[r²SCAN] amorphous gallium-zinc oxide (1:2 Ga:Zn), Zn atom (bonded to 4 O; 1.68 Å from the defect) at an O vacancy (charge 0; the missing O was bonded to 4 Zn; nearest metals Zn at 1.7 Å, Zn at 1.8 Å, Zn at 2.0 Å, Zn at 3.1 Å and Zn at 3.3 Å) (remark: such values missed their lab check; a learned potential made the glass): ⁶⁷Zn C_Q = -18.1 MHz, quadrupolar asymmetry parameter ηQ = 0.55
[r²SCAN] amorphous gallium-zinc oxide (1:5 Ga:Zn), Zn atom (bonded to 4 O at 1.96 to 2.12 Å) (the higher in coupling of 2 such), melt-quench model no. 4, without defects (remark: such values missed their lab check; a learned potential made the glass): ⁶⁷Zn C_Q = 38.3 MHz, quadrupolar asymmetry parameter ηQ = 0.24
[LAK on r²SCAN geometries] amorphous Ga-Zn oxide (Ga:Zn = 1:1), Zn atom (bonded to 5 O; to 4 O without the defect; 2.38 Å from the defect) at interstitial H (charge -1; as a hydroxyl; nearest metals Zn at 2.4 Å, Zn at 2.5 Å, Ga at 2.6 Å, Ga at 2.8 Å and Zn at 3.0 Å) (remark: such values missed their lab check; a learned potential made the glass; metals trap two of the electrons; includes a lasting rearrangement of the glass): ⁶⁷Zn C_Q = -21.7 MHz